Computed values

According to r²SCAN+SOC, the (112̄0) facet of Ca1 Pt4 Sn2 Y1 in P6̄m2, no. 187 (9.0 Å slab) has a work function Φ of 4.04 eV. At the MS-B86bl level, the (112̄0) facet of Lu1 O2 Sc1 in R3̄m, no. 166 (5.2 Å slab) shows a work function Φ of 2.65 eV. At the HSE06 level, the (110) facet of Ni2 Ti3 W1 in P4/mmm, no. 123 (8.7 Å slab) shows a work function Φ of 4.38 eV. According to PBEsol, the (101) facet of Co4 Pd1 Sc5 in P4/mmm, no. 123 (9.1 Å slab) has a work function Φ of 3.65 eV. At the mBEEF level, the (111) surface of Ca6Mg2O in Fm-3m (17.5 Å film) shows a work function Φ of 3.48 eV. At the r2SCAN level, the (10-11) surface of Nb6Ru7 in R-3m (8.7 Å film) shows a work function Φ of 4.02 eV. At the r2SCAN level, the (100) facet of Au1 Pd1 in Pmma, no. 51 (7.0 Å slab) shows a work function Φ of 5.34 eV. According to r²SCAN+D3(BJ)-ATM, a cadmium dopant on an antimony site (Cd_Sb) in a sheet of Cu2 S5 Sb2 (sublattice concentration 1/8) (remark: doubtful) has a work function Φ of 5.98 eV.